{"compound": "copper", "space_group": "Fm-3m", "system": "ordered alloy with Ag substituting for 1 of 16 Cu atoms, neutral Cu15Ag cell with Im-3m symmetry, [110] tension, lateral contraction and shears free to relax", "method": "r²SCAN", "relative change in volume ΔV/V0 under 8.8% tensile strain [%]": 1.5, "relative change in volume ΔV/V0 under 10% tensile strain [%]": 1.4}
{"compound": "near-interface H_i at the GaAs(001)/pseudomorphic In0.5Ga0.5P interface", "system": "5.3 Å deep on the In0.5Ga0.5P side of interface 1, q = +1 bonds to 1 P, q = -1 bonds to 1 Ga", "method": "r²SCAN", "remark": "one site in one model; one charge is only metastable; its depth differs with its charge; the same calculation in HSE06 missed its lab check", "+1/0 CTL relative to the GaAs VBM [eV]": 0.93}
{"compound": "amorphous In-Zn mixed oxide with a molar In-to-Zn ratio of 1:2", "system": "Zn atom (bonded to 4 O; 3.50 Å from the defect) at an O vacancy holding one H (charge +1; as H on metal; the missing O was bonded to 2 In and 1 Zn; nearest metals Zn at 1.8 Å, In at 2.0 Å, In at 2.3 Å, In at 3.2 Å and Zn at 3.5 Å)", "method": "LAK on r2SCAN geometries", "remark": "such values missed their lab check; a learned potential made the glass", "⁶⁷Zn quadrupolar coupling constant C_Q [MHz]": -23.5}
{"compound": "Zn2SnO4", "space_group": "P4122", "system": "K at the Zn position, on the 4c site with 4 O neighbours at a mean 1.99 Å, in the growth that favours it most, with chemical potentials relative to the elements of -2.36 eV for K and -2.18 eV for Zn", "method": "r2SCAN with HSE06 band edges + a polaron self-interaction correction", "remark": "not converged with the cell's size; not checked against measurements", "formation energy in the 0 charge state with the Fermi level at the valence band maximum [eV]": 3.14}
{"compound": "amorphous SiO2 surface with 4.1 OH groups per nm²", "system": "band of the wag of CH2 bonded to two C (mixed with the C-C stretch of CH bonded to two C and Ru; bend of CH bonded to two C and Ru; one mode per cell) at the reacting site before the step O-H* + O-Ru(EtCp)* → (O)2Ru* + EtCpH (earlier: Ru(EtCp)(dmpd) binds at O-H and loses dmpd as Hdmpd; dmpd = 2,4-dimethylpentadienyl), cell area 1.5 nm²", "method": "PBEsol", "remark": "such values missed their lab check in r2SCAN+rVV10; one small patch, and a learned potential made the glass", "harm. freq. [cm⁻¹]": 1293}
{"compound": "amorphous Ga2O3", "system": "Ga atom (with a share of the trapped electrons; neighbours O at 1.82, 1.92 and 1.95 Å; nearest metal Ga at 2.33 Å; 3.89 Å from the defect) at interstitial H (charge -1; as a hydroxyl; nearest metals Ga at 2.5 Å, Ga at 2.5 Å, Ga at 2.8 Å, Ga at 2.9 Å and Ga at 3.1 Å)", "method": "LAK ΔSCF on r2SCAN geometries", "remark": "not checked against measurements; a learned potential made the glass; metals trap two of the electrons; without the cell's charged background, about 0.2 eV higher per unit of positive charge", "ΔBE(Ga 2p) relative to the Ga mean in the defect-free film [eV]": -0.65}
{"compound": "reaction Co(tmeda)* → Co(CH3N(CH2)CH2CH2N(CH3)CH3)* + H* on Al/Co-terminated CoAl(110) precovered with 5.5 AlCl per nm²", "system": "0.91 nm² cell, tmeda: tetramethylethylenediamine", "method": "optB88-vdW//rev-vdW-DF2", "remark": "the same calculation in rev-vdW-DF2 missed its lab check on clean surfaces' barriers; it binds differently on the clean surface", "difference in gas-referenced transition-state energy between the covered and clean surfaces (covered − clean) [eV]": 0.58}
{"compound": "initially bare Ru(10-10), after adsorbing 13.1 N per nm²", "system": "0.92 nm² cell", "method": "RPBE//r2SCAN+rVV10", "remark": "a rebuilt layer, which a real surface needn't reach; r2SCAN+rVV10 missed its lab check on level shifts; r2SCAN+rVV10's magnetism here may be an artefact", "work function [eV]": 4.70, "work function change relative to the unmodified surface [eV]": 0.13}
{"compound": "reaction W((CH3)3CN)2(N(CH3)2)2* → W((CH3)3CN)(N(CH3)2)2* + (CH3)3CN* on W(110)", "method": "rev-vdW-DF2", "length of the breaking W-N bond in the transition state [angstrom]": 3.58, "imaginary frequency of the transition state (magnitude, rigid slab) [cm⁻¹]": 66, "net Bader charge of the adsorbate at the transition state [e]": -1.32, "zero-point vibrational energy correction to the forward reaction barrier [eV]": 0.00}
{"compound": "greenockite (cadmium monosulfide)", "system": "Rh_Cd", "method": "r2SCAN+rVV10 with HSE06 band edges", "lowest stable defect charge state [e]": 0.00}
{"compound": "N_O near the a-Al2O3/a-InGaZnO4 interface", "system": "d = 1.8 Å from interface 2 into a-InGaZnO4, first shell 2 In / 2 Zn", "method": "HISS", "remark": "one site in one model; includes a wider rearrangement of the stack; not converged with the cell's size; an unsure charge correction; the same calculation in HSE06 missed its lab check", "effective correlation energy U_eff at charge state +4 [eV]": 1.14, "effective correlation energy U_eff at charge state +3 [eV]": 0.53, "effective correlation energy U_eff at charge state +2 [eV]": -1.78}
{"compound": "rhombohedral lanthanum aluminium oxide", "space_group": "R-3c", "system": "Re_Al", "method": "DD-RSH-CAM", "remark": "spin-orbit coupling matters here, and is left out; less sure for a partly filled d or f shell; r2SCAN misplaces the host's 4f levels; the host's gap may be too wide", "ε(+4/+3) − Ev [eV]": 1.80, "Ec − ε(+4/+3) [eV]": 4.62, "ε(+3/+2) − Ev [eV]": 2.27, "Ec − ε(+3/+2) [eV]": 4.15, "ε(+2/+1) − Ev [eV]": 2.76, "Ec − ε(+2/+1) [eV]": 3.66}
{"compound": "2H-aluminium nitride", "system": "Ge_Al-Si_Al associate, charge -1, spin 1/2, about Cs symmetry, nucleus: Si with 4 N at 1.68 to 1.81 Å, part of the defect, 3.47 Å from the atom with the most spin", "method": "PBEsol on HSE06 geometries", "remark": "this charge is never the stable one", "atomic spin population (Voronoi partitioning) [electrons]": 0.012}
{"compound": "Hf0.5Zr0.5O2 + 6.25 at.% Sn (cation basis), orthorhombic Pbca, antipolar", "system": "in-plane cell vectors of the polar phase's (111) plane scaled by +2% biaxial strain, own orientation of lowest energy, one special quasi-random Hf15Zr15Sn2O64 cell", "method": "PBEsol", "remark": "not checked against measurements", "shortest axis of the pseudocubic unit cell [angstrom]": 5.061, "intermediate pseudocubic lattice constant [angstrom]": 5.097, "longest edge of the pseudocubic cell [angstrom]": 5.279}
{"compound": "amorphous HfO2 with a surface OH density of 6.7 nm⁻²", "system": "surface O atom (bonded to Hf, and to Al of the adsorbate; 1.3 Å below the adsorbate-free surface's top heavy atom) beside the adsorbed product of the step O-H* + AlCl3 → O-AlCl2* + HCl, 0.84 nm⁻² coverage", "method": "r2SCAN+rVV10", "remark": "one small patch, and a learned potential made the glass; the product may have lower forms", "d_O-Hf [angstrom]": 1.94, "O–Al bond length to the adsorbate [angstrom]": 1.70}
{"compound": "SiHCl3* → SiHCl2* + Cl* on CsCl-type RuSi(110), Ru/Si termination, 3.1 PF3 per nm² precoverage", "system": "surface cell area 0.97 nm²", "method": "harmonic transition-state theory on rev-vdW-DF2", "remark": "this method missed its lab check on clean surfaces' barriers; the path may rise further; only an estimate, as no saddle converged", "lg(k_fwd/s⁻¹) at 200 °C": 6.9, "lg(k_fwd/s⁻¹) at 300 °C": 7.7, "lg(k_fwd/s⁻¹) at 400 °C": 8.2, "log10 of the reverse rate constant in s⁻¹ at 300 °C, per site at unit coverages": 2.5, "log10(sr) at 300 °C, with sr the reactive sticking coefficient without blocking by the layer": -4.8}
{"compound": "amorphous GeSe2", "system": "one N2 molecule, at one cell's bottleneck, in a ring of 10 Ge and 10 Se atoms, centred 2.47 Å from the nearest atom of the undisturbed glass, closest contact N to Se 2.96 Å", "method": "PBE0-D3(BJ) on r2SCAN+rVV10 geometries", "remark": "not checked against measurements; a learned potential made the glass; the top is approximate, as no saddle converged", "gas permeation barrier, taken as the maximum insertion energy along the easiest path through the glass with respect to the free gas [eV]": 0.43, "diffusion barrier (highest point on the lowest-barrier path through the glass, relative to the lowest-energy site) [eV]": 0.66}
{"compound": "MFM capacitor at V = 0 (film: Pca21 Hf0.5Zr0.5O2 (001), both electrodes: RuO2 (100) with O termination)", "system": "8 cation planes thick, ordered alloy, rutile RuO2 strained to fit the film, abrupt single-domain model, polarization counted from cubic fluorite, with 1 O added for each outermost cation at its top interface, polarized toward the top interface, at the interface that the polarization points away from", "method": "r2SCAN+rVV10", "remark": "not checked against measurements", "2D density of O(film)···Ru(electrode) close contacts [per nm²]": 7.6, "shortest O(film)–Ru(electrode) distance [angstrom]": 1.77, "average O–Ru contact length (O in the film, Ru in the electrode) [angstrom]": 1.86, "2D density of Zr(film)···O(electrode) close contacts [per nm²]": 5.0, "shortest Zr(film)–O(electrode) distance [angstrom]": 2.12, "average Zr–O contact length (Zr in the film, O in the electrode) [angstrom]": 2.41}
{"compound": "single H atom adsorbed on Pd(111)", "method": "RPBE", "remark": "the same calculation in r2SCAN+rVV10 missed its lab check on barriers; the slab's magnetism may be an artefact", "adatom migration barrier for hopping in the most favorable direction [eV]": 0.148}
{"compound": "attack by the O atom of aqueous NH2OH on SiO2 (modeled by the Si(OSiH3)2F-OSiH3 cluster) with rupture of the Si–O bond", "system": "with 3 extra explicit water molecules and 1 M etchant, via an associative route", "method": "ωB97M-V/C-PCM//B3LYP-D4", "remark": "this method missed its lab check", "ΔG(separated reactants → reactant complex) at 25 °C [kJ/mol]": 31.0, "free energy of the Si–O bond-forming transition state TS1 relative to the isolated reactants at 25 °C [kJ/mol]": 55.3, "ΔG of the first intermediate (adduct) vs. separated reactants at 25 °C [kJ/mol]": 23.9, "ΔG of the second intermediate vs. separated reactants (adduct, 25 °C) [kJ/mol]": 78.6, "Gibbs free energy of the product complex relative to the separated reactants at 25 °C [kJ/mol]": 31.7}
{"compound": "interstitial Ta in a-SiN:H with 20 at.% H", "system": "for q = +4, averaged over cells with only the lowest-energy site of each counted", "method": "r²SCAN", "remark": "the glass is a bond-switching model; the guest binds to a flaw of the glass in some cells", "QB(Ta) [e]": 2.34, "total spin moment M_tot [μB]": 1}
{"compound": "dissociation of adsorbed BH3 into adsorbed BH2 and H on B-precovered Mo(321) (16.2 B atoms per nm²)", "system": "surface cell area 1.11 nm²", "method": "rev-vdW-DF2", "remark": "not checked against measurements; the search may have missed a lower arrangement of the layer", "energy change of the surface reaction, each species adsorbed on its own [eV]": -0.09}
{"compound": "zinc-blende AlAs", "space_group": "F-43m", "system": "Be on Al's site next to O on As's site, in its lowest form at each charge", "method": "DD-r2SCAN", "remark": "not checked against measurements", "defect relaxation volume for q = 0 [Å^3]": -29.5, "dE_f/dε for biaxial strain in the (001) plane, tension positive, q = 0 [meV/%]": 151, "strain derivative of the defect formation energy for uniaxial stress along [110] (tensile strain positive), charge state 0, minimum over defect orientations [meV/%]": 25, "dE_f/dε for uniaxial stress ∥ [110] (ε > 0 in tension, q = 0, max. over orientations) [meV/%]": 124}
{"compound": "fluorinated hexagonal (wurtzite) ZnO(10-10) with a surface F density of 11.9 nm⁻²", "system": "F atom (bonded to C; one of 6 alike) of intact adsorbed hexafluoroacetylacetone (enol), 0.75 nm⁻² coverage", "method": "r2SCAN ΔSCF on r2SCAN+rVV10 geometries", "remark": "its lab check passed, but had no case like this; the surface is metastable, as it has a lower form; at best metastable, as a reacted form is lower; a bond of the surface opens", "EB(F 1s) (adsorbate-free surface E_vac = 0, calibrated to one experimental line) [eV]": 694.57}
{"compound": "amorphous Ga-Zn mixed oxide with a molar Ga-to-Zn ratio of 1:5", "system": "Zn atom (bonded to 4 O; 3.16 Å from the defect) at an O vacancy with one H 2.3 Å away (charge -1; as H on metal; the missing O was bonded to 2 Ga and 1 Zn; the metals nearest to the vacant site are Ga at 1.6 Å, Ga at 1.8 Å, Zn at 2.5 Å, Zn at 2.9 Å and Zn at 3.3 Å)", "method": "HSE06 on r2SCAN geometries", "remark": "such values missed their lab check; a learned potential made the glass; metals trap two of the electrons, and in HSE06 such forms are almost never as stable as charge +1", "⁶⁷Zn quadrupolar coupling constant C_Q [MHz]": 15.1}
{"compound": "O_i near the a-HfO2/a-InGa3Zn2O8 interface", "system": "6.3 Å into the amorphous InGa3Zn2O8 from interface 1, bonded to 1 Ga + 1 O at charge +1, bonded to 1 Ga + 1 In + 2 Zn at charge -2", "method": "HSE06", "remark": "one site in one model; the glass itself may hold the carrier; not converged with the cell's size; this method missed its lab check; includes rebonding", "configuration-coordinate difference ΔQ between the 0 and -2 charge states [amu^½ Å]": 22.1}
{"compound": "amorphous Ga-Zn mixed oxide with a molar Ga-to-Zn ratio of 1:2", "system": "Zn atom (bonded to 4 O; 3.88 Å from the defect) at an O vacancy (charge +2; the missing O was bonded to 1 Ga and 2 Zn; nearest metals Zn at 1.7 Å, Ga at 2.6 Å, Zn at 3.1 Å, Zn at 3.2 Å and Ga at 3.3 Å)", "method": "HSE06 on r2SCAN geometries", "remark": "such values missed their lab check; a learned potential made the glass", "⁶⁷Zn quadrupolar coupling constant C_Q [MHz]": 18.7}
{"compound": "cubic Y2O3", "space_group": "Ia-3", "system": "F on O's site next to N on O's site, charge +1, spin 1/2, about C1 symmetry", "method": "PBEsol on HSE06 geometries", "total spin-up minus spin-down population of the F atoms [electrons]": 0.00, "total spin-up minus spin-down population of the N atoms [electrons]": 0.78, "total spin-up minus spin-down population of the O atoms [electrons]": 0.20, "total spin-up minus spin-down population of the Y atoms [electrons]": 0.03}
{"compound": "one V atom on free-standing nanoporous graphene with a F-terminated one-ring pore (6 C atoms removed, 6 rim atoms each bonded to one F)", "method": "rev-vdW-DF2 on r2SCAN+rVV10 geometries", "remark": "not checked against measurements; leaving the opening costs more; a lower state that displaces an atom of the sheet isn't counted", "trans-sheet penetration energy barrier measured from the deepest adsorption or binding site [eV]": 0.26}
{"compound": "Ge(100)-2×1 with both atoms of every dimer capped by a single H", "system": "reaction Ge-H* + Si2Cl6 → Ge-Si(SiCl3)Cl2* + HCl (ligand exchange on a hydrogen-ended surface; SiCl3 = trichlorosilyl), 1.28 nm² surface cell", "method": "transition-state theory on rev-vdW-DF2//r2SCAN+rVV10", "remark": "not checked against measurements", "log10 of the gas-surface reaction rate in s⁻¹ per free site at a reactant gas pressure of 1 Torr and 100 °C": -13.8, "log10 of the gas-surface reaction rate in s⁻¹ per free site at a reactant gas pressure of 1 Torr and 200 °C": -10.7, "log10 of the gas-surface reaction rate in s⁻¹ per free site at a reactant gas pressure of 1 Torr and 300 °C": -8.6, "log10 of the gas-surface reaction rate in s⁻¹ per free site at a reactant gas pressure of 1 Torr and 400 °C": -7.1, "log₁₀ of the first-order rate constant for reaction from the adsorbed state, in s⁻¹, at 100 °C": -6.2, "log₁₀ of the first-order rate constant for reaction from the adsorbed state, in s⁻¹, at 200 °C": -2.0}
{"compound": "gas-phase dissociation AsH(OiPr)2 → As(OiPr)2 + H", "method": "ωB97M-V//ωB97X-D3(BJ)", "remark": "not checked against measurements", "0 K bond dissociation energy [eV]": 2.88}
{"compound": "amorphous oxide with a metal composition of In:Ga:Zn = 1:2:1", "system": "O atom (bonded to 1 In, 1 Ga and 1 Zn at 1.85 to 2.18 Å), quenched, defect-free, sample ID 8", "method": "r2SCAN with semicore states", "remark": "such values missed their lab check; a learned potential made the glass", "¹⁷O C_Q [MHz]": 6.09}